Calculated properties

According to GGA-PBEsol, a (001) film of La3Pt2Cu4 (about 8 Å thick ({10-11} on the underlying hexagonal axes), with Ag for the outermost Cu) has an average nearest-neighbor distance of 2.707 angstrom, a z_max − z_min of the atomic positions of 6.723 angstrom and a nearest-neighbour distance from a substitution site to the rest of the slab of 2.721 angstrom. According to HSE06 hybrid DFT, the Fe2CoNi3 (11-20) surface in P-3m1 (slab thickness = 7.4 Å) (remark: doubtful: the cells may be in different spin or electronic states, so their differences needn't come from the stated change) has a density of electronic states g(E) within roughly 0.2 eV on either side of the Fermi level of 0.250 states/eV per atom, a spin polarization P close to the Fermi level of 10.52 % and a maximum local spin moment of 3.423 μB. According to HSE06 hybrid DFT, a tungsten-on-hafnium substitution (WHf) in t-HfO2 (on 1 of 16 sublattice sites) (remark: doubtful: two programs disagree under PBEsol) has a substitutional energy of 6.21 eV. At the HSE06+D3 level, a sheet of SnPtS2Se2 in C2/m (1 layer) shows an average nearest-neighbor distance of 2.451 angstrom, a z_max − z_min of the atomic positions of 2.897 angstrom, an a-axis lattice constant of 3.661 angstrom and a lattice parameter b of 6.322 angstrom. At the GGA-PBEsol level, Ti3Zn2Ga in Cmmm (remark: without LO-TO splitting) shows an ω_max(Γ) of 276 cm-1. According to r2SCAN meta-GGA, Ti3Mo3Al2 in R32 has an a-axis lattice constant of 7.102 angstrom, a cell length c of 8.624 angstrom, a crystallographic density D_x of 6.419 g cm⁻³, an average nearest-neighbor distance of 2.565 angstrom and a shortest interatomic distance of 2.506 angstrom. At the SG4 level, a neutral Pd-on-In antisite (next to 5 In and 6 Pd) in PdIn in C2/m (30-atom cell) shows a density of electronic states g(E) within roughly 0.4 eV on either side of the Fermi level of 0.410 states/eV per atom. At the r2SCAN meta-GGA level, the Hf2TiMoN2 (010) surface in Amm2 (slab thickness = 14.9 Å) shows a γ_surf of 2.60 J/m^2. According to rVV10, neutral antisite vanadium on the cobalt sublattice in CoVS3 in P21/m (30-atom supercell, referenced to the pure elements) has an E_form of -0.88 eV. According to r2SCAN meta-GGA, a (010)-oriented film of NiV2Se4 (thickness ≈ 8 Å, Te substituted for the outermost Se) (remark: doubtful) has a maximum local spin moment of 2.101 μB. According to GGA-PBEsol, neutral antisite antimony on the selenium sublattice (SbSe) in La4SbP2Se in P2/m (periodic cell with 32 atoms) has a density of electronic states g(E) within roughly 0.4 eV on either side of the Fermi level of 0.284 states/eV per atom. According to HSE06 hybrid DFT, the PdAg5 (010) surface in Cmmm (slab thickness = 12.0 Å) (remark: doubtful: it includes the strain energy of another functional's geometry) has a γ_surf of 0.83 J/m^2. According to r2SCAN meta-GGA, BaPd8P2 in C2/m has an a-axis lattice constant of 11.94 angstrom, a lattice parameter b of 4.072 angstrom, a cell length c of 9.630 angstrom, a crystallographic density D_x of 9.486 g cm⁻³, an average nearest-neighbor distance of 2.417 angstrom and a β angle of the conventional unit cell of 128.2 degrees. According to HSE06 hybrid DFT, a nanosheet of InGeTe3 has a calculated maximum gap around the Fermi energy of 1.618 eV and a calculated occupied-unoccupied gap of 1.618 eV. At the HISS level, the VMo4 (100) surface in C2/m (slab thickness = 6.3 Å) shows a work function of 4.09 eV. At the DD-r²SCANH level, Sn substituting for Ga in TiIrZnGa in F-43m (1 in 8) (remark: doubtful) shows a calculated maximum gap around the Fermi energy of 0.342 eV, a net μ_spin per cell of 0.000 μB and a maximum local spin moment of 0.000 μB. At the r²SCAN+SOC level, a hafnium-on-yttrium substitution (HfY) (site 1 of 2) in YPtAs in P63/mmc (on 1 of 12 sublattice sites) shows a density of electronic states g(E) within roughly 0.4 eV on either side of the Fermi level of 0.265 states/eV per atom. According to r2SCAN meta-GGA, a (10-10)-oriented film of SrPt2CuSi2 (film thickness ~11 Å, plane indexed on the ordered lattice, Co replacing the outermost Pt atoms) has a magnetic moment of 0.18 μB per atom. According to N12-SX, BaGeAs2 in I-42d has a calculated electronic band gap of 0.65 eV. According to BEEF-vdW, the (010) surface of SiGe in Fmmm (14.3 Å film, hydrogen-capped) has an E_vac − E_CBM of 4.05 eV. At the DFT-LDA level, a lead-on-silver substitution (PbAg) in AgCuGa4 in P4/mmm (on 1 of 4 sublattice sites) shows a density of electronic states g(E) within roughly 0.4 eV on either side of the Fermi level of 0.297 states/eV per atom. At the PET-MAD-S 1.6 (machine-learned potential) level, a neutral Hf interstitial in Hf5MoSi4 in P4/m (30-atom cell, from the pure elements) shows an E_form of 4.59 eV. At the HSE03 level, the FeIr2Rh (100) surface in I4/mmm (slab thickness = 7.6 Å) shows a calculated electronic band gap of 0.00 eV. At the WC level, Sn4GeSi9 in Cm shows a density of electronic states g(E) within roughly 0.4 eV on either side of the Fermi level of 0.172 states/eV per atom.